Simulation summary

When CaSn4Te5 in Immm is calculated with r²SCAN+rVV10, the nearest neighbours (Ca–Te) is 3.17 Å and the nearest neighbours (Sn–Te) is 3.17 Å.
When HfZr2InC in P4/mmm is calculated with r2SCAN, the nearest neighbours (Hf–C) is 2.24 Å, the nearest neighbours (Zr–C) is 2.29 Å and the nearest neighbours (Zr–In) is 3.20 Å.
When AgNb3O8 in P21/c is calculated with r2SCAN, the nearest neighbours (Nb–O) is 1.83 Å and the nearest neighbours (Ag–O) is 2.32 Å.
When Sc2Ru3Sn5 in I-43m is calculated with r2SCAN, the nearest neighbours (Ru–Sn) is 2.63 Å and the nearest neighbours (Sc–Ru) is 2.88 Å.
When BaLaMg2Co in P4/mmm is calculated with r2SCAN, the nearest neighbours (La–Co) is 2.50 Å, the nearest neighbours (Mg–Co) is 2.69 Å and the nearest neighbours (Ba–Mg) is 3.67 Å.
We ran r2SCAN on PtAu3In2 in C2/m and found that its nearest neighbours (Pt–In) is 2.72 Å and its nearest neighbours (Au–Au) is 2.83 Å.
We ran r2SCAN on ScMgRu in Cmcm and found that its nearest neighbours (Mg–Ru) is 2.70 Å and its nearest neighbours (Sc–Ru) is 2.76 Å.
When GaSb2O6 in P42/mnm is calculated with r2SCAN, the nearest neighbours (Ga–O) is 2.01 Å and the nearest neighbours (Sb–O) is 2.05 Å.
We ran r2SCAN on LiAsF6·H2O in Imma and found that its nearest neighbours (H–O) is 0.97 Å, its nearest neighbours (As–F) is 1.73 Å and its nearest neighbours (Li–F) is 2.03 Å.
We ran r2SCAN on Ba3LaRh2O9 in P-3m1 and found that its nearest neighbours (Rh–O) is 1.93 Å, its nearest neighbours (La–O) is 2.31 Å and its nearest neighbours (Ba–O) is 2.84 Å.
We ran r2SCAN on Eu2BN2I in P21/m and found that its nearest neighbours (B–N) is 1.34 Å, its nearest neighbours (Eu–N) is 2.44 Å and its nearest neighbours (Eu–I) is 3.41 Å.
When C2H4N4O3S in P21/c is calculated with r²SCAN+rVV10, the nearest neighbours (H–N) is 1.03 Å, the nearest neighbours (C–H) is 1.08 Å, the nearest neighbours (O–N) is 1.24 Å, the nearest neighbours (C–N) is 1.29 Å and the nearest neighbours (C–S) is 1.73 Å.
When KCuPuSe3 in Cmcm is calculated with r²SCAN+rVV10, the nearest neighbours (Cu–Se) is 2.41 Å, the nearest neighbours (Pu–Se) is 2.82 Å and the nearest neighbours (K–Se) is 3.28 Å.
When Ca2AlGe2 in C2/m is calculated with r2SCAN, the nearest neighbours (Al–Ge) is 2.56 Å, the nearest neighbours (Ge–Ge) is 2.65 Å and the nearest neighbours (Ca–Ge) is 2.92 Å.
When Pd5SnAs in P4/mmm is calculated with r2SCAN, the nearest neighbours (Pd–As) is 2.51 Å and the nearest neighbours (Pd–Sn) is 2.85 Å.
We ran r2SCAN on NbMn3Rh4 in P4/mmm and found that its nearest neighbours (Mn–Rh) is 2.66 Å and its nearest neighbours (Nb–Rh) is 2.66 Å.
When Cu3Cr9Se16 in R3m is calculated with r2SCAN, the nearest neighbours (Cu–Se) is 2.38 Å and the nearest neighbours (Cr–Se) is 2.42 Å.
We ran r2SCAN on Bi2Mo3O12 in C2/c and found that its nearest neighbours (Mo–O) is 1.72 Å and its nearest neighbours (Bi–O) is 2.33 Å.
When HfZn2 in P63/mmc is calculated with r2SCAN, the nearest neighbours (Zn–Zn) is 2.47 Å and the nearest neighbours (Hf–Zn) is 2.82 Å.
We ran r²SCAN+U on La2MnCrO6 in P-1 and found that its nearest neighbours (Mn–O) is 1.93 Å, its nearest neighbours (Cr–O) is 1.98 Å and its nearest neighbours (La–O) is 2.41 Å.
We ran r2SCAN on Y2Ni2Sn in Immm and found that its nearest neighbours (Ni–Ni) is 2.37 Å, its nearest neighbours (Ni–Sn) is 2.67 Å and its nearest neighbours (Y–Ni) is 2.95 Å.
When RbNa2CrO4 in I-42m is calculated with r²SCAN+U, the nearest neighbours (Cr–O) is 1.71 Å, the nearest neighbours (Na–O) is 2.31 Å and the nearest neighbours (Rb–O) is 2.89 Å.
We ran r2SCAN on Mn7ZnN2 in P4/mmm and found that its nearest neighbours (Mn–N) is 1.91 Å, its nearest neighbours (Mn–Mn) is 2.70 Å and its nearest neighbours (Mn–Zn) is 2.80 Å.
We ran r2SCAN on SrPd5Te2 in Immm and found that its nearest neighbours (Pd–Te) is 2.57 Å and its nearest neighbours (Sr–Te) is 3.39 Å.
When Cs4PaO5 in P-1 is calculated with r2SCAN, the nearest neighbours (Pa–O) is 2.07 Å and the nearest neighbours (Cs–O) is 2.87 Å.
We ran r2SCAN on FeMo2S4 in C2/c and found that its nearest neighbours (Mo–S) is 2.35 Å and its nearest neighbours (Fe–S) is 2.39 Å.
We ran r2SCAN on TiNb3Fe8 in R3m and found that its nearest neighbours (Fe–Fe) is 2.42 Å, its nearest neighbours (Nb–Fe) is 2.84 Å and its nearest neighbours (Ti–Fe) is 2.84 Å.
We ran r2SCAN on TaFeIrPt in Pmmm and found that its nearest neighbours (Fe–Pt) is 2.72 Å and its nearest neighbours (Ta–Ir) is 2.72 Å.
We ran r2SCAN on Ba2Sc2O5 in P4/mmm and found that its nearest neighbours (Sc–O) is 1.97 Å and its nearest neighbours (Ba–O) is 2.76 Å.
When Hf4RhIr2 in R-3m is calculated with r2SCAN, the nearest neighbours (Hf–Ir) is 2.74 Å and the nearest neighbours (Hf–Rh) is 2.82 Å.
We ran r2SCAN on Ba6Sr3In in P21/m and found that its nearest neighbours (Ba–In) is 3.63 Å, its nearest neighbours (Sr–In) is 3.78 Å, its nearest neighbours (Ba–Sr) is 4.12 Å and its nearest neighbours (Sr–Sr) is 4.30 Å.
We ran r²SCAN+rVV10 on LaCeI4 in P2/m and found that its nearest neighbours (Ce–I) is 3.22 Å and its nearest neighbours (La–I) is 3.23 Å.